Computed values

| crystal | symmetry | method | result |
|---|---|---|---|
| Ga<sub>3</sub>Pt<sub>4</sub>CrSr<sub>2</sub> | #115 | r2SCAN meta-GGA | Cr 3d orbital occupancy per atom 5.0; DOS-weighted average of E − E<sub>F</sub> over occupied Cr 3d states -1.76 eV; Pt 5d orbital occupancy per atom 9.1; DOS-weighted average of E − E<sub>F</sub> over occupied Pt 5d states -3.62 eV; Ga 4s orbital occupancy per atom 1.4; DOS-weighted average of E − E<sub>F</sub> over occupied Ga 4s states -6.81 eV |
| NaSmP4O12 | P21/c | r2SCAN meta-GGA | Sm 5d orbital occupancy per atom 1.1; barycentre of the filled part of the Sm 5d band referenced to the valence band edge E<sub>v</sub> -3.40 eV; P 3p orbital occupancy per atom 1.1; barycentre of the filled part of the P 3p band referenced to the valence band edge E<sub>v</sub> -5.50 eV; O 2p orbital occupancy per atom 5.0; barycentre of the filled part of the O 2p band referenced to the valence band edge E<sub>v</sub> -2.63 eV |
| TiPaNaO<sub>5</sub> | #15 | r2SCAN meta-GGA | Pa 6d orbital occupancy per atom 1.6; barycentre of the filled part of the Pa 6d band referenced to the valence band edge E<sub>v</sub> -2.73 eV; Pa 5f orbital occupancy per atom 1.5; barycentre of the filled part of the Pa 5f band referenced to the valence band edge E<sub>v</sub> -1.55 eV; Ti 3d orbital occupancy per atom 2.0; barycentre of the filled part of the Ti 3d band referenced to the valence band edge E<sub>v</sub> -2.34 eV |
| BaAu2O2 | I41/amd | r2SCAN meta-GGA | Ba 5p orbital occupancy per atom 5.9; barycentre of the filled part of the Ba 5p band referenced to the valence band edge E<sub>v</sub> -12.40 eV; Au 5d orbital occupancy per atom 9.4; barycentre of the filled part of the Au 5d band referenced to the valence band edge E<sub>v</sub> -3.09 eV; O 2p orbital occupancy per atom 5.1; barycentre of the filled part of the O 2p band referenced to the valence band edge E<sub>v</sub> -3.61 eV |
| GaMnAg<sub>2</sub>S<sub>4</sub> | #82 | r2SCAN meta-GGA | Ga 4p orbital occupancy per atom 1.7; S 3p orbital occupancy per atom 4.8; DOS-weighted average of E − E<sub>F</sub> over occupied S 3p states -3.16 eV |
| SrFeSnP<sub>3</sub>O<sub>12</sub> | #148 | r2SCAN+U | Fe 3d orbital occupancy per atom 5.6; barycentre of the filled part of the Fe 3d band referenced to the valence band edge E<sub>v</sub> -5.54 eV; Sn 5s orbital occupancy per atom 0.6; barycentre of the filled part of the Sn 5s band referenced to the valence band edge E<sub>v</sub> -8.46 eV; Sn 5p orbital occupancy per atom 0.9; barycentre of the filled part of the Sn 5p band referenced to the valence band edge E<sub>v</sub> -5.91 eV |
| ZnPd<sub>9</sub>Sc<sub>2</sub> | #123 | r2SCAN meta-GGA | Sc 3d orbital occupancy per atom 1.7; DOS-weighted average of E − E<sub>F</sub> over occupied Sc 3d states -2.56 eV; Pd 4d orbital occupancy per atom 9.4; DOS-weighted average of E − E<sub>F</sub> over occupied Pd 4d states -2.67 eV; Zn 3d orbital occupancy per atom 10; DOS-weighted average of E − E<sub>F</sub> over occupied Zn 3d states -6.88 eV |
| Sn<sub>2</sub>Pd<sub>2</sub>ZrHf | #6 | r2SCAN meta-GGA | Sn 5s orbital occupancy per atom 1.3; barycentre of the filled part of the Sn 5s band referenced to the valence band edge E<sub>v</sub> -7.67 eV; Sn 5p orbital occupancy per atom 3.1; barycentre of the filled part of the Sn 5p band referenced to the valence band edge E<sub>v</sub> -2.55 eV |